Simulation summary

[scalar-relativistic ωB97M-V] free pair of neutral silicon and phosphorus atoms, lowest state found, referenced to the free atoms (remark: not checked against measurements): two-body interaction energy at 0.9 Å separation = 83.36 eV, two-body interaction energy at 1 Å separation = 56.37 eV, two-body interaction energy at 1.1 Å separation = 37.71 eV, two-body interaction energy at 1.2 Å separation = 24.14 eV, two-body interaction energy at 1.3 Å separation = 14.27 eV, two-body interaction energy at 1.4 Å separation = 7.342 eV
[PBE0-D3(BJ)//ωB97X-D3(BJ)] gas-phase dissociative electron attachment e⁻ + GeEtCl → GeEt⁻ + Cl (remark: not checked against measurements): thermochemical threshold at 0 K = 3.26 eV
[HSE06+rVV10 on r2SCAN+rVV10 geometries] single Na atom on freestanding pristine monolayer SnS2 in the 1T phase (remark: not checked against measurements): trans-sheet penetration energy barrier measured from the as-landed position = 4.01 eV
[one-shot HSE06 on r2SCAN+rVV10 orbitals and geometries] unsupported (11-20) nanosheet of 6 cation layers taken from the wurtzite polymorph of ZnO (P6_3mc), adsorbate-free (remark: not checked against measurements; the k-mesh can miss a band edge): electron affinity (EA) based on the bulk conduction band edge, averaged over the top and bottom surfaces = 4.79 eV
[PBEsol] polar Pca2₁ phase of Hf0.5Zr0.5O2 with 6.25 cat.% In and 6.25 cat.% Ta, zero stress, one Hf14Zr14In2Ta2O64 special quasirandom structure (SQS) (remark: not checked against measurements): BH = 206 GPa, shear modulus G (VRH) = 104 GPa
[rev-vdW-DF2] HBr adsorbed on bare Ni(111), coverage 1.20 per nm², intact (remark: the same calculation in r2SCAN+rVV10 missed its lab check; at best metastable, as a reacted form is lower in r2SCAN+rVV10): adsorption energy (negative if bound) = -0.33 eV
[DD-r2SCAN] monoclinic hafnium oxide (space group P2_1/c), Ta interstitial, spin magnetic moments of 1 and 0 μB in charge states 0 and -1, respectively (remark: such values missed their lab check): Eem^vert (e⁻ capture, initial q = 0) = 0.35 eV, vertical photoionisation energy for electron release from charge state -1 = 1.62 eV
[r2SCAN + T-matrix and Boltzmann transport] wurtzite AlN (space group P63mc), interstitial W, neutral, 1e20 defects/cm³, 300 K, relaxation-time approximation (remark: this method missed its lab check): cut-off frequency below which phonon modes account for 50% of the lattice heat conduction = 3.4 THz, phonon mean free path Λ corresponding to a normalized cumulative thermal conductivity of 50% = 70 nm
[HSE06] wurtzite GaN (space group P63mc), interstitial N next to interstitial N, charge +1, spin 1/2, about C1 symmetry, nucleus: Ga with 4 N at 1.93 to 1.95 Å, 2.85 Å from the atom with the most spin: CQ(⁶⁹Ga) = 15.7 MHz, η = 0.49, spin density integrated over the atom's Voronoi cell = 0.012 electrons, s contribution to the site's PAW-sphere spin magnetisation = 0.004 electrons, PAW-sphere p spin population of the atom = 0.009 electrons, Nd↑ − Nd↓ in the atom's PAW sphere = 0.002 electrons
[r²SCAN] cubic boron arsenide (space group F-43m), H interstitial, neutral charge state with 1 unpaired electron (remark: rough, as an atom is too loosely held to be harmonic): radial force constant of the shortest H–B pair = 13.2 eV/Å², radial force constant of the shortest H–As pair = 2.0 eV/Å², bond-stretching force constant between hydrogen and each of its 2nd to 4th closest arsenic atoms = 1.4 eV/Å²
[CCSD(T)//ωB97X-D3(BJ)] addition MoOF4(g) + BH3(g) → MoH(BH2O)F4(g) (remark: not checked against measurements; its basis overbinds saddles with such heavy atoms, so the barrier is probably too low): TS enthalpy at 298 K relative to separated reactants (singlet pathway, step 2 of 2) = 41.5 kJ mol⁻¹
[CCSD(T)//ωB97X-D3(BJ)] ion-pair dissociation of gaseous Rh(PF3) into Rh⁺ and PF3⁻ by electron impact (remark: not checked against measurements; an atom's spin-orbit lowering may be too small): thermochemical threshold at 0 K = 10.12 eV
[ωB97M-V//ωB97X-D3(BJ)] the reactant complex of the gas-phase reaction Si(CH3)2(N(CH3)2)2 + SiH3NHSiH3 → Si(CH3)2(N(CH3)2)(N(SiH3)2) + HN(CH3)2, singlet; second reactant: a molecular model of an imide bridge; surface modeled: silicon nitride (remark: not checked against measurements): ΔH(298 K) relative to separated reactants = -29.7 kJ mol⁻¹
[PBEsol ΔSCF on r2SCAN+rVV10 geometries] clean Ta(110) surface, Ru atom (in C8H10O2Ru; bonded to 6 C, and to Ta of the surface) of the adsorbed product of the step Ru(dmbd)(CO)3 → Ru(dmbd)(CO)2* + CO* (dmbd = 2,3-dimethylbutadiene), at a coverage of 0.81/nm² (remark: its lab check passed, but had no case like this; its calibration, in a metal, may not carry over; the product may have lower forms; less sure for a transition metal in a compound): EB(Ru 3d5/2) (EF = 0, calibrated to one experimental line) = 280.18 eV
[optB88-vdW//rev-vdW-DF2] the reaction CCH2OH* + O* → CCHOH* + OH* on Ru(0001) (remark: the same calculation in rev-vdW-DF2 missed its lab check): transition-state energy relative to the separately adsorbed reactants = 1.41 eV
[optB88-vdW//rev-vdW-DF2] CNC(CH3)(O)NC(ads) → CH3C(O)NC(ads) + CN(ads) on Rh(111) (remark: not checked against measurements): reaction energy relative to isolated adsorbed species, without coadsorbate interactions = -0.81 eV